Simulation summary

[an optimally tuned hybrid with spin-orbit coupling] RbPb2ClF4 (space group P4/mmm): calculated bandgap energy = 4.93 eV
[HSEsol] Zr2I3Br3 (space group P-62m), no spin: calculated bandgap energy = 1.04 eV